Q: What does rev-vdW-DF2//r²SCAN+rVV10 give for the etch step (*O)3Si(OH) + HF(g) + H2O(g) → (*O)2SiF(OH) + *OH + H2O(g) (HF breaking the Si-O back bond, with H2O as the proton's relay) on hydroxylated α-cristobalite SiO2(101) with 4.9 single silanols per nm² (1.63 nm² cell) (remark: not checked against measurements; a better way to the gas may need less)?
A: The desorption energy of the gaseous product is 0.48 eV.